DFT results

Ga$_{6}$P$_{4}$AsSb in Pm, neutral Sb antisite on the Ga site (Sb$_\text{Ga}$) (site 1 of 6), 24 atoms per supercell, pure elements as reference; PBEsol (remark: doubtful); defect formation energy: 2.40 eV
AlIn$_{5}$As$_{6}$ in Pm, neutral In vacancy defect (Vac$_\text{In}$) (site 4 of 5), 24 atoms per supercell, pure elements as reference; PET-OMAD-S+D3(BJ) (machine-learned potential); defect formation energy: 3.18 eV
Sn$_{3}$Mg$_{4}$Ca in P4/mmm, neutral Mg vacancy defect (Vac$_\text{Mg}$), 32 atoms per supercell, pure elements as reference; PET-OMAD-S (machine-learned potential); defect formation energy: 0.75 eV
Al$_{2}$BaS$_{4}$ in P4/nbm, neutral Al vacancy defect (Vac$_\text{Al}$) (site 1 of 2), 28 atoms per supercell, pure elements as reference; LDA (remark: doubtful: it includes the strain energy of another functional's geometry); defect formation energy: 5.93 eV